Mn2 N1 P1 Y1 in Cmcm, No. 63, yttrium-site lanthanum (La<sub>Y</sub>), sublattice concentration 1/6 by MACE-MPA-0 (machine-learned potential) → substitution energy E<sub>sub</sub> 0.5 eV
Ca1 Cu2 Ga2 Sc1(11-20) slab in P-3m1, No. 164, 8.6 Å thick film by r2SCAN+D3(BJ)-ATM → E<sub>surf</sub> 1.7 J m-2
Cs1 F7 H1 I1 in P-1, No. 2 by DFT-HSE06 → calculated E<sub>gap</sub> 6.6 eV
Al1 Ba4 Zn1 in P4/mmm, No. 123, neutral aluminum-on-zinc antisite defect (Al<sub>Zn</sub>), supercell size: 24 atoms, reference: pure elements by MACE-MPA-0 (machine-learned potential) → formation energy E<sub>f</sub> 0.2 eV
C49 HfGe<sub>2</sub>, neutral vacant hafnium site (Vac<sub>Hf</sub>), simulation box of 30 atoms by DFT-PBEsol → avg. 1NN radial relaxation around the defect (+ outward, − inward) -0.106 Å, displacement d<sub>max</sub> of the most displaced host atom 0.198 Å
Sc4CSeS2 in Cmmm by HISS → calculated E<sub>gap</sub> 0.0 eV
K2NaSbO4 in I-4, (100) surface, 12.2 Å film by DFT-PBEsol → ionisation energy 6.1 eV
Co4 Cu1 Ni1(11-20) slab in P3m1, No. 156, 3.7 Å thick film by SOGGA (remark: doubtful: it includes the strain energy of another functional's geometry) → E<sub>surf</sub> 2.9 J m-2
Al1 Pt9 Ta2 in P4/mmm, No. 123, tantalum-site niobium (Nb<sub>Ta</sub>), sublattice concentration 1/4 by r2SCAN+D3(BJ) → substitution energy E<sub>sub</sub> 0.2 eV
Au1 P1 Sr1(100) slab in Immm, No. 71, 4.3 Å thick film by PET-OMat-S (machine-learned potential) → E<sub>surf</sub> 0.7 J m-2
Co3Ni2AgAl15 in Cm by DFT-PBEsol → total magnetic moment per atom 0.1 Bohr magnetons per atom
Bi2 Ir1(001) slab in C2/m, No. 12, 11.4 Å thick film by DFT-r2SCAN → work function φ 4.0 eV
Ni2Cu13 in P-1, neutral C interstitial, 30-atom cell, Cu-rich by MS-PBEl (remark: doubtful: it includes the strain energy of another functional's geometry) → formation energy E<sub>f</sub> 2.6 eV
Al3 Co3 Nb1 Ta1 in P4mm, No. 99, cobalt-site gold (Au<sub>Co</sub>) (next to 4 Al, 4 Co and 4 Ta), sublattice concentration 1/12 by DFT-r2SCAN → near-Fermi-level density of states (DOS, window half-width ≈ 0.4 eV) 0.587 states/eV per atom, spin polarization near the Fermi level -8.46 %, net spin magnetisation per cell 12.77 μ_B, maximum site-projected spin moment 1.565 μ_B
F11 Na1 V1 Zr2 in C2/m, No. 12, fluorine-site sulfur (S<sub>F</sub>) (site 4 of 5), sublattice concentration 1/22 by DFT-r2SCAN → lattice constant a 9.254 Å, lattice parameter b 6.816 Å, c-axis lattice parameter 7.530 Å, mean nearest-neighbor distance d<sub>NN</sub> of the dopant site 2.350 Å, change in average atomic volume -2.756 %
Co2 Hf2 In1(100) slab in P4/mbm, No. 127, 3.5 Å thick film by DFT-PBEsol → near-Fermi-level density of states (DOS, window half-width ≈ 0.2 eV) 0.860 states/eV per atom
AgAl3 in P4/nmm, (110) surface, 8.1 Å film by DFT-HSE06 (remark: doubtful: it includes the strain energy of another functional's geometry) → E<sub>surf</sub> 1.0 J m-2
Al5 P1 Sb4 in Imm2, No. 44 by SCAN → average electron effective mass 0.40 mₑ
Hf4 N4 Ta1(001) slab in I4/m, No. 87, 9.1 Å thick film by MACE-MPA-0 (machine-learned potential) → E<sub>surf</sub> 1.5 J m-2
Ga2 Ge1 O5 in Pnnm, No. 58, germanium-site vanadium, sublattice concentration 1/4 by DFT-PBEsol (remark: doubtful: differences from other cells or methods may come from unequal k-meshes, smearings or other settings) → maximum site-projected spin moment 0.728 μ_B
Bi3 Ge4 In1 Te10 in Pm, No. 6, neutral vacant germanium site (Vac<sub>Ge</sub>) (site 3 of 4), supercell size: 36 atoms, reference: pure elements by DFT (LDA) → formation energy E<sub>f</sub> 1.1 eV
Cr1 Ru1 Ta2 in Fm-3m, No. 225, ruthenium-site gold (Au<sub>Ru</sub>), sublattice concentration 1/8 by TM → near-Fermi-level density of states (DOS, window half-width ≈ 0.4 eV) 0.469 states/eV per atom
Au2 Co3 Ta2 in R-3m, No. 166 by PBEsol+DMFT → largest long-lived d-shell local moment in the paramagnetic state 0.505 μ_B, instantaneous d-shell moment (maximum over sites) 1.513 μ_B
Mg1 Ni4 Ti1 in F-43m, No. 216 by DFT-PBEsol → near-Fermi-level density of states (DOS, window half-width ≈ 0.4 eV) 0.836 states/eV per atom
Cs4CaF5 in I4/m, neutral Ca interstitial, 30-atom cell by DFT-HSE06 → near-Fermi-level density of states (DOS, window half-width ≈ 0.4 eV) 0.138 states/eV per atom
As1 In1 Pd3 in P1, No. 1, neutral vacant indium site (Vac<sub>In</sub>) (site 1 of 2), simulation box of 30 atoms by DFT-HSE06 → near-Fermi-level density of states (DOS, window half-width ≈ 0.4 eV) 0.326 states/eV per atom
Ca1 Ir1 O3 in P6<sub>3</sub>22, No. 182, iridium-site rhodium (Rh<sub>Ir</sub>), sublattice concentration 1/6 by DFT-r2SCAN → substitution energy E<sub>sub</sub> -0.5 eV
Nb2 S4 Se2 W1 in Cm, No. 8, sheet, 2 monolayers by HSE06+D3(BJ) (remark: doubtful) → work function φ 6.2 eV
Ca6 Ge2 O1 in P2<sub>1</sub>/c, No. 14 by r2SCAN+rVV10 → calculated largest eigenvalue gap in the neighborhood of the Fermi level 0.568 eV, calculated HOMO-LUMO energy gap ΔE<sub>HL</sub> 0.568 eV
Ni4 Pd2 Pt1 in R3m, No. 160 by EAM (force field) → bulk modulus B 162 GPa
Si4 Y3 Zn2 in C2/m, No. 12 by DFT-r2SCAN → shortest nearest-neighbor distance 2.329 Å
Cd2 Pb1 Se1 Sn2 Te4 in Cmmm, No. 65 by DFT-r2SCAN → near-Fermi-level density of states (DOS, window half-width ≈ 0.4 eV) 0.141 states/eV per atom